{"formula": "BaP", "sg": "#189", "xc": "diffusion Monte Carlo on cohesion (with LDA's fixed nodes)", "DMC cohesive energy [eV/atom]": 3.79}
{"formula": "BNO4", "sg": "P21", "xc": "diffusion Monte Carlo on cohesion (with LDA's fixed nodes)", "DMC cohesive energy [eV/atom]": 4.67}
{"formula": "AlBO3", "sg": "#14", "xc": "diffusion Monte Carlo on cohesion (with LDA's fixed nodes)", "DMC cohesive energy [eV/atom]": 6.57}
{"formula": "orthorhombic MgSiN2", "sg": "Pna21", "xc": "diffusion Monte Carlo on cohesion (with LDA's fixed nodes)", "DMC cohesive energy [eV/atom]": 5.36}
{"formula": "BeB2", "sg": "F-43m", "xc": "diffusion Monte Carlo on cohesion (with LDA's fixed nodes)", "DMC cohesive energy [eV/atom]": 5.09}
{"formula": "NaLiB4O7", "sg": "#43", "xc": "diffusion Monte Carlo on cohesion (with LDA's fixed nodes)", "DMC cohesive energy [eV/atom]": 6.18}
{"formula": "TeO2", "sg": "P212121", "xc": "diffusion Monte Carlo on cohesion (with LDA's fixed nodes)", "DMC cohesive energy [eV/atom]": 3.48, "experiment": "TeO2 (P41212): cohesive energy 3.57 eV per atom (heats of formation)"}
{"formula": "SiS2", "sg": "P21/c", "xc": "diffusion Monte Carlo on cohesion (with LDA's fixed nodes)", "DMC cohesive energy [eV/atom]": 4.29, "experiment": "SiS2 (Ibam): cohesive energy 4.21 eV per atom (heats of formation)"}
{"formula": "MgC2", "sg": "#136", "xc": "diffusion Monte Carlo on cohesion (with LDA's fixed nodes)", "DMC cohesive energy [eV/atom]": 5.33}
{"formula": "BaSb2O6", "sg": "#162", "xc": "diffusion Monte Carlo on cohesion (with LDA's fixed nodes)", "DMC cohesive energy [eV/atom]": 4.89}
{"formula": "Ca3AsP", "sg": "#73", "xc": "diffusion Monte Carlo on cohesion (with LDA's fixed nodes)", "DMC cohesive energy [eV/atom]": 3.58}
{"formula": "Si3B2N6", "sg": "#167", "xc": "diffusion Monte Carlo on cohesion (with LDA's fixed nodes)", "DMC cohesive energy [eV/atom]": 5.70}
{"formula": "As4S5", "sg": "#11", "xc": "diffusion Monte Carlo on cohesion (with LDA's fixed nodes)", "DMC cohesive energy [eV/atom]": 3.02}
{"formula": "kesterite Cu2ZnSiS4", "sg": "#82", "xc": "diffusion Monte Carlo on cohesion (with LDA's fixed nodes)", "DMC cohesive energy [eV/atom]": 3.60}
{"formula": "MgBe(SeO4)2", "sg": "#81", "xc": "diffusion Monte Carlo on cohesion (with LDA's fixed nodes)", "DMC cohesive energy [eV/atom]": 4.17}
{"formula": "anti-K2NiF4-type Ca4As2O", "xc": "diffusion Monte Carlo on cohesion (with LDA's fixed nodes)", "DMC cohesive energy [eV/atom]": 4.18}